When orthorhombic NiYZn (Pmma, orthorhombic) is calculated with r2SCAN, the unscreened Drude plasma energy is 3.54 eV, the minimum Drude plasma frequency over polarization directions is 2.75 eV, the lowest plasmon energy is 13.79 eV, the plasmonic quality factor −ε1/ε2 at 633 nm is 0.34, the solar-weighted absorptance of an optically thick sample is 36 % and the visible light transmission (VLT) through a 10 nm film is 27 %.
We ran r2SCAN on Ag6SnBi (Pmm2) and found that its unscreened Drude plasma energy is 4.93 eV, its minimum Drude plasma frequency over polarization directions is 4.52 eV, its lowest plasmon energy is 10.44 eV, its plasmonic quality factor −ε1/ε2 at 633 nm is 0.49, its solar-weighted absorptance of an optically thick sample is 33 % and its visible light transmission (VLT) through a 10 nm film is 21 %.
We ran r2SCAN on orthorhombic CaGaIrSn (Amm2, orthorhombic) and found that its unscreened Drude plasma energy is 4.35 eV, its minimum Drude plasma frequency over polarization directions is 3.17 eV, its lowest plasmon energy is 14.15 eV, its plasmonic quality factor −ε1/ε2 at 633 nm is 0.19, its solar-weighted absorptance of an optically thick sample is 44 % and its visible light transmission (VLT) through a 10 nm film is 36 %.
When cubic CoHfRhTi (F-43m, cubic) is calculated with r2SCAN, the unscreened Drude plasma energy is 4.08 eV, the lowest plasmon energy is 14.44 eV, the solar-weighted absorptance of an optically thick sample is 46 %, the visible light transmission (VLT) through a 10 nm film is 27 % and the average interband ε₂ between 800 and 2500 nm is 33.